Computed values

Bi4GeS7 in P-3m1
functional: r2SCAN+rVV10
ratio of bulk modulus to shear modulus: 1.62
speed of longitudinal sound waves: 3.33 km/s
transverse elastic wave velocity v$_{t}$: 1.94 km/s
average sound speed v$_{avg}$: 2.15 km/s
T$_{D}$: 219 K
lower limit of lattice thermal conductivity: 0.47 W/(m·K)

Co1 P2 Sr1 V1 in I$\bar{4}$m2
functional: r²SCAN
remark: metallic, and in good metals electrons carry most of the heat
ratio of bulk modulus to shear modulus: 1.97
speed of longitudinal sound waves: 5.31 km/s
transverse elastic wave velocity v$_{t}$: 2.92 km/s
average sound speed v$_{avg}$: 3.26 km/s
T$_{D}$: 371 K
lower limit of lattice thermal conductivity: 0.91 W/(m·K)

Cl1 Mn1 O3 Sr2 in P4/nmm
functional: r2SCAN+U
ratio of bulk modulus to shear modulus: 1.53
speed of longitudinal sound waves: 5.18 km/s
transverse elastic wave velocity v$_{t}$: 3.07 km/s
average sound speed v$_{avg}$: 3.40 km/s
T$_{D}$: 403 K
lower limit of lattice thermal conductivity: 1.0 W/(m·K)

NaMg2(SO3)2(OH)·H2O in P-1
functional: r2SCAN+rVV10
ratio of bulk modulus to shear modulus: 1.88
speed of longitudinal sound waves: 5.83 km/s
transverse elastic wave velocity v$_{t}$: 3.25 km/s
average sound speed v$_{avg}$: 3.62 km/s
T$_{D}$: 487 K
lower limit of lattice thermal conductivity: 1.4 W/(m·K)

Sr2ZnSbAs in P21/m
functional: r2SCAN+rVV10
ratio of bulk modulus to shear modulus: 1.96
speed of longitudinal sound waves: 3.57 km/s
transverse elastic wave velocity v$_{t}$: 1.97 km/s
average sound speed v$_{avg}$: 2.19 km/s
T$_{D}$: 209 K
lower limit of lattice thermal conductivity: 0.43 W/(m·K)

Sc3NS2 in P-3m1
functional: r²SCAN
remark: metallic, and in good metals electrons carry most of the heat
ratio of bulk modulus to shear modulus: 1.49
speed of longitudinal sound waves: 8.00 km/s
transverse elastic wave velocity v$_{t}$: 4.76 km/s
average sound speed v$_{avg}$: 5.27 km/s
T$_{D}$: 631 K
lower limit of lattice thermal conductivity: 1.6 W/(m·K)

Co4 Cu1 Ta1 in F$\bar{4}$3m
functional: r²SCAN
remark: metallic, and in good metals electrons carry most of the heat
ratio of bulk modulus to shear modulus: 3.26
speed of longitudinal sound waves: 5.08 km/s
transverse elastic wave velocity v$_{t}$: 2.37 km/s
average sound speed v$_{avg}$: 2.67 km/s
T$_{D}$: 346 K
lower limit of lattice thermal conductivity: 1.0 W/(m·K)

MnFe2AuN in P4/mmm
functional: r²SCAN
remark: metallic, and in good metals electrons carry most of the heat
ratio of bulk modulus to shear modulus: 3.25
speed of longitudinal sound waves: 5.02 km/s
transverse elastic wave velocity v$_{t}$: 2.34 km/s
average sound speed v$_{avg}$: 2.64 km/s
T$_{D}$: 342 K
lower limit of lattice thermal conductivity: 1.0 W/(m·K)

Ag2 Al1 Mg2 in C2/c
functional: r²SCAN
remark: metallic, and in good metals electrons carry most of the heat
ratio of bulk modulus to shear modulus: 1.89
speed of longitudinal sound waves: 4.37 km/s
transverse elastic wave velocity v$_{t}$: 2.44 km/s
average sound speed v$_{avg}$: 2.71 km/s
T$_{D}$: 308 K
lower limit of lattice thermal conductivity: 0.75 W/(m·K)

potassium ferricyanide (K$_{3}$Fe(CN)$_{6}$), 1M polytype
functional: r²SCAN
ratio of bulk modulus to shear modulus: 4.06
speed of longitudinal sound waves: 3.66 km/s
transverse elastic wave velocity v$_{t}$: 1.57 km/s
average sound speed v$_{avg}$: 1.78 km/s
T$_{D}$: 201 K
lower limit of lattice thermal conductivity: 0.55 W/(m·K)

Y2NiGe3 in P6/mmm
functional: r²SCAN
remark: metallic, and in good metals electrons carry most of the heat
ratio of bulk modulus to shear modulus: 1.51
speed of longitudinal sound waves: 5.37 km/s
transverse elastic wave velocity v$_{t}$: 3.19 km/s
average sound speed v$_{avg}$: 3.53 km/s
T$_{D}$: 390 K
lower limit of lattice thermal conductivity: 0.90 W/(m·K)

Al1 Pd5 Te1 in P4/mmm
functional: r²SCAN
remark: metallic, and in good metals electrons carry most of the heat
ratio of bulk modulus to shear modulus: 3.18
speed of longitudinal sound waves: 4.55 km/s
transverse elastic wave velocity v$_{t}$: 2.14 km/s
average sound speed v$_{avg}$: 2.41 km/s
T$_{D}$: 281 K
lower limit of lattice thermal conductivity: 0.75 W/(m·K)